Computed values

Calculations on a slab model of the orthorhombic Pca21 Hf0.5Zr0.5O2 (101) surface (free-standing, 8 cation layers) (polar axis c, Hf and Zr in alternate planes, with 1 × (O replaced by 2 F) on each face per 37 Å² cell) with one-shot HSE06 on r2SCAN+rVV10 orbitals and geometries (remark: not checked against measurements; it may have no barrier to the lower form; only metastable) yield an IE shift vs. bare film (from bulk E_v, avg. of both faces) of 1.77 eV.

Calculations on an m-ZrO2 (-111) slab in vacuum (P21/c, 2 cation layers) (with 4 H2O taken up on each face per 44 Å² cell) with one-shot HSE06 on r2SCAN+rVV10 orbitals and geometries (remark: not checked against measurements; some molecules are loosely bound and turn easily; sensitive to the arrangement of H) yield an IE shift vs. bare film (from bulk E_v, avg. of both faces) of -1.45 eV.

Calculations on a free-standing (101) film of 8 cation layers cut from polar orthorhombic (Pca21) HfO2 (polar axis c, with 3 × (O replaced by 2 F) on each face per 36 Å² cell) with one-shot HSE06 on r2SCAN+rVV10 orbitals and geometries (remark: not checked against measurements; it may have no barrier to the lower form; only metastable) yield an IE shift vs. bare film (from bulk E_v, avg. of both faces) of 2.90 eV.

With one-shot HSE06 on r2SCAN+rVV10 orbitals and geometries, we obtain for a free-standing (110) film of 4 cation layers cut from rutile (P42/mnm) TiO2 (2×1 cell, with 5 H2O taken up on each face per 38 Å² cell) (remark: not checked against measurements; some molecules are loosely bound and turn easily; sensitive to the arrangement of H) an IE shift vs. bare film (from bulk E_v, avg. of both faces) of -0.83 eV.

Calculations on a freestanding (10-10)-oriented film of wurtzite AlN (P63mc, 6 cation layers thick) (2×1 cell, with 3 H2O taken up on each face per 31 Å² cell) with one-shot HSE06 on r2SCAN+rVV10 orbitals and geometries (remark: not checked against measurements; some molecules are loosely bound and turn easily; sensitive to the arrangement of H) yield an IE shift vs. bare film (from bulk E_v, avg. of both faces) of 0.21 eV.